{"formula": "Li2MnSiS4", "sg": "I-4", "xc": "r²SCAN", "magnetization M [μB per atom]": 0.00}
{"formula": "Cu2ZrSi2", "sg": "I4/mmm", "case": "(103)-oriented surface", "xc": "r²SCAN", "surface energy [J m⁻²]": 1.35}
{"formula": "CdHgO2", "sg": "C2/m", "case": "carriers: both", "xc": "HSE06 with spin-orbit coupling where it matters, averaged at 300 K, over all directions", "average effective mass of holes with the HSE06 hybrid functional [mₑ]": 1.23}
{"formula": "ZnCu2SiTe2S2", "sg": "C2", "case": "(100)-oriented surface", "xc": "r²SCAN", "IP [eV]": 4.74}